First-principles data

thortveitite (Sc2Si2O7) in C2/m, Fe substituting for Sc, 1 in 8
functional: r2SCAN
substitution energy: 6.16 eV